Task: estimate the DFT (PBEsol) result for Au2InSn (Pmn2_1).
Answer: lattice constant a 4.066 Å, lattice constant b 7.576 Å, lattice constant c 5.520 Å, density 12.26 g/cm³, mean distance to the nearest neighbour 2.771 Å and shortest distance between two atoms 2.766 Å

Task: estimate the DFT (PBEsol) result for RhCo2Ni2 (Immm).
Answer: magnetic moment 1.09 μB/atom